Calculated properties

## Ba3SbBO3 [No. 194], temperature: 300
HSE06 results
largest eigenvalue of the κl tensor at room temperature (HSE06 + BTE): 1.66 W m-1 K-1
isotropic average of κl at room temperature in the absence of isotopic disorder (HSE06 Boltzmann transport calculation): 1.62 W m-1 K-1
4ph share of the total scattering rate of heat-carrying phonons at room temperature (HSE06 phonon BTE): 9.9 %
MFP below which phonons contribute 50% of κ_lat at room temperature (HSE06, BTE): 25.8 nm
HSE06 lattice thermal conductivity in the a direction at room temperature from the phonon BTE: 1.66 W m-1 K-1
HSE06 phonon thermal conductivity in the b direction at room temperature from Boltzmann transport theory: 1.66 W m-1 K-1

## BaBi2 [No. 11]
G0W0 from r²SCAN results
τe at 2 eV (G₀W₀): 7.9 fs
G0W0 electron inelastic mean free path at 2 eV: 3.7 nm
G0W0 electron inelastic mean free path at 5 eV: 1.0 nm
τh at 2 eV (G₀W₀): 8.5 fs
hole λ_inel (2 eV, G₀W₀): 3.0 nm

## Hf6CoBi2 [P-62m]
Eliashberg theory (on r²SCAN's linear response, with PBEsol's spin-orbit correction) results
electron–phonon coupling constant times mean square phonon energy (r2SCAN, including any spin–orbit correction): 89 meV²
logarithmic average phonon frequency ω_log: 9.1 meV

## CuAsO4 [No. 15]
Meep, on r²SCAN with the gap of HSE06 results
extinction ratio of the wire-grid polariser at a wavelength of 193 nm: 3.1 dB
wire-grid transmission for the passed polarisation at 193 nm: 54 %

## TlMgPO4·6H2O [No. 31]
r²SCAN, static, by perturbation theory results
largest static nonlinear optical coefficient d for parallel polarisations: 1.85 pm/V
powder-averaged static SHG coefficient: 1.12 pm/V

## hcp Ru [P63/mmc]
r²SCAN results
density ρ: 12.38 g/cm^3
energy relative to competing phases: 1 meV atom⁻¹
electronic DOS g(EF): 0.79 per eV per atom
experiment: density 12.41 g/cm³ (hcp, 298 K, uncertain)

## antiperovskite Co3SnC [Pm-3m]
OFR2 results
density ρ: 9.24 g/cm^3
electronic DOS g(EF): 0.66 per eV per atom

## L12 YTl3, (100) slab
r²SCAN results
surface formation energy: 0.68 J/m^2